* Sn3ZrS8, two-dimensional (2D) nanosheet, +2.4% equibiaxial in-plane strain: HSE CBM depth below vacuum 5.7 eV